Q: What does DFT-PBEsol give for Mg4 S3 Se2 Zn1 (Cm)?
A: The effective mass of electrons is 0.21 m0.

Q: What does DFT-PBE give for InGaAlAs3 (Imm2)?
A: The lowest zone-center optical phonon frequency (negative if imaginary) is 57.59 cm-1.

Q: What does DFT-PBEsol give for a (100) slab of Co2 Fe1 P2 W1 (Pmn2₁) (7.2 Å thick film)?
A: The E_vac − E_F is 4.87 eV.

Q: What does DFT-PBE give for the (100) surface of β-Ga2O3 (C2/m) (12.1 Å film)?
A: The E_vac − E_VBM is 7.03 eV.